First-principles data

Task: estimate the LAK + a wind-force scattering model result for the jump of one solute Al atom into a neighboring Au vacancy in Au (space group Fm3̄m, cubic) (hop length 2.92 Å, hop vector (0, 0.5, 0.5) in units of the lattice vectors a, b, c) (remark: the same calculation in r2SCAN missed its lab check).
Answer: electromigration wind-force coefficient K, Z*_wind × ρ, with j parallel to the jump vector (negative = force in the direction of electron flow) -214 micro-ohm cm

Q: What does r2SCAN + a wind-force scattering model give for the jump of one solute Zn atom into a neighboring Ru vacancy in Ru (space group P6₃/mmc, hexagonal) (hop length 2.64 Å, hop vector (0.33, 0.67, 0.5) in units of the lattice vectors a, b, c) (remark: this method missed its lab check; its sign is often wrong in transition metals)?
A: The electromigration wind-force coefficient K, Z*_wind × ρ, with j parallel to the jump vector (negative = force in the direction of electron flow) is 46 micro-ohm cm, the K (= ρ·Z_wind, j ∥ c, negative along the electron flow) is 52 micro-ohm cm and the electron wind force coefficient K, ρZ*_wind, for I ⊥ c axis (negative if the atom is driven along the electron flow) is 34 micro-ohm cm.

Task: estimate the RPBE + a wind-force scattering model result for the jump of one solute Pt atom into a neighboring W vacancy in W (space group Im3̄m, cubic) (hop length 2.74 Å, hop vector (0.5, 0.5, 0.5) in units of the lattice vectors a, b, c) (remark: the same calculation in r2SCAN missed its lab check; its sign is often wrong in transition metals).
Answer: electromigration wind-force coefficient K, Z*_wind × ρ, with j parallel to the jump vector (negative = force in the direction of electron flow) -301 micro-ohm cm

Task: estimate the LAK + a wind-force scattering model result for the jump of one solute Pd atom into a neighboring Al vacancy in Al (space group Fm3̄m, cubic) (hop length 2.83 Å, hop vector (0, 0.5, 0.5) in units of the lattice vectors a, b, c) (remark: the same calculation in r2SCAN missed its lab check).
Answer: electromigration wind-force coefficient K, Z*_wind × ρ, with j parallel to the jump vector (negative = force in the direction of electron flow) -230 micro-ohm cm